1. Hg1 La1 Si1 (I41md): HSE06 hybrid DFT elastic stiffness constant C33 170.8 GPa, elastic stiffness constant C44 51.42 GPa, νH 0.233, speed of sound (longitudinal, polycrystalline) 4.259 km/s, transverse wave speed cT in a polycrystalline solid 2.513 km/s, Debye temperature from elastic constants 284.5 K
2. Al2 As3 In5 P4 (R3m), (0001)-plane biaxial strain: +2.4%: GFN1-xTB (tight binding) mean atomic volume 26 Å³ per atom